Computed values

## YCu4Zn2 (100) [#139], 9.5 Å slab
HSE results
remark: doubtful
average DOS within approximately ±0.2 eV of the Fermi level: 0.303 states/eV per atom

## Cd4MgZnS6 [#1]
LDA results
remark: doubtful: it includes the strain energy of another functional's geometry
formation energy referenced to the Cc phases of Cd2MgS3 and Cd2ZnS3: 2.617 meV/atom

## ordered Mg0.4Zn0.6S0.2Se0.8 [#160], neutral magnesium-site vacancy (site 2 of 2), supercell of 40 atoms
r²SCAN results
total spin magnetic moment of the cell: 1.987 μB
maximum site-projected spin moment: 0.318 μB

## BaTlAs (11-20) [#156], 11.5 Å slab
r²SCAN results
conduction band minimum below the vacuum level: 2.77 eV

## chalcopyrite cadmium silicon phosphide, nickel on the silicon site, 1 out of 8
r²SCAN results
unit-cell edge length a: 5.684 Å
cell parameter along the c axis: 10.44 Å
mean distance between the dopant and its 4 nearest neighbours: 2.183 Å
relative change in mean atomic volume: -0.730 %

## Ta2ZnCl6 [#12]
r2SCAN+D3(BJ) results
density ρ: 5.827 g/cm^3
mean nearest-neighbour distance: 2.445 Å
unit-cell edge length a: 13.95 Å
lattice constant b: 3.290 Å
cell parameter along the c axis: 8.414 Å
cell angle beta (conventional cell): 109.2 degrees

## Ge3Te4 [#166], 2D slab, 2-layer stack
LDA results
E_vac − E_F: 5.03 eV

## NiCu2 (0001) [#164], 12.2 Å slab
HSE12s results
remark: doubtful: it includes the strain energy of another functional's geometry
surface energy γ: 1.26 J/m²

## CoPtCuAl5 [P4mm], (110) surface, 6.0 Å film
HSE12s results
total magnetic moment per atom: 0.19 μB per atom

## LaAuZn2Ge (100) [#107], 4.2 Å slab
AM05 results
remark: doubtful: it includes the strain energy of another functional's geometry
surface energy γ: 1.40 J/m²

## ordered AlP0.25As0.75 [#31], neutral arsenic-site vacancy (site 3 of 3), 32-atom simulation cell, with respect to the elemental phases
LDA results
remark: doubtful: it includes the strain energy of another functional's geometry
formation energy: 4.01 eV

## Sc3AuO6 (100) [#2], 9.6 Å slab
HSE results
calculated lowest direct bandgap: 3.816 eV

## Ba2Sc2Cu2TeSe5 [Amm2]
HSE results
calculated bandgap: 1.24 eV

## Hf3Nb3CoSb2 [P-62m]
HSE12s results
calculated bandgap: 0.00 eV

## Sc2Ag3 [#139]
r²SCAN results
unit-cell edge length a: 3.504 Å
cell parameter along the c axis: 15.60 Å

## Hf2TiIrO8 [#35]
r²SCAN results
average DOS within approximately ±0.4 eV of the Fermi level: 0.190 states/eV per atom
degree of spin polarisation around E_F: -61.60 %
maximum site-projected spin moment: 0.526 μB

## Zr2RuZn [P4/mmm], (110) surface, 9.2 Å film
HISS results
average DOS within approximately ±0.2 eV of the Fermi level: 0.440 states/eV per atom

## SnGe11 [#146], phosphorus on the germanium site (site 2 of 7), 1 out of 44
LDA results
remark: doubtful: it includes the strain energy of another functional's geometry
substitution energy: 0.50 eV

## MgY3Ir3Zn2 [Amm2], (010) surface, 18.3 Å film
HSE results
remark: doubtful: it includes the strain energy of another functional's geometry
surface energy γ: 1.41 J/m²

## TaWMoP3 [#25], neutral tantalum-site vacancy (site 2 of 2), 48-atom simulation cell, with respect to the elemental phases
r2SCAN+SOC results
remark: doubtful: it includes the strain energy of another functional's geometry
formation energy: 3.24 eV

## SrRh2SiAs [I4mm], (100) surface, 8.2 Å film
r²SCAN results
mean nearest-neighbour distance: 2.487 Å
extent of the slab's atomic coordinates along the surface normal: 6.817 Å
min. internuclear distance: 2.244 Å

## silver nitrate (001) [#18], 15.3 Å slab
HSE results
conduction band minimum below the vacuum level: 3.65 eV

## ordered Hg0.5Zn0.5S0.5Se0.5 (110) [#17], 12.2 Å slab
HSE results
ionization potential (IP): 6.17 eV

## ordered Al0.25In0.75As0.25Sb0.75 [#8]
MACE-MPA-0 (machine-learned potential) results
isotropic shear modulus μ (Hill approximation): 19.24 GPa
E_VRH: 50.55 GPa
frequency of the highest optical mode at Γ in the computed cell: 311.5 cm-1
formation energy referenced to the I-42m phases of In4AsSb3 and Al4AsSb3: -2.019 meV/atom
polycrystalline Poisson's ratio ν (Hill average): 0.314
Vickers hardness (empirical model): 2.906 GPa